First-principles data

[optB86b-vdW] PtSe2 monolayer on a polar CuBiP2Se6 monolayer, √3×√3 on 1×1, 30° rotation, polar layer bearing the strain, dipole-toward-PtSe2 state minus dipole-away-from-PtSe2 state (remark: not checked against measurements): change in the electrostatic potential step ΔV (vacuum above minus vacuum below) = 0.523 V, atom-averaged electrostatic potential shift, PtSe2 minus polar layer = 0.212 V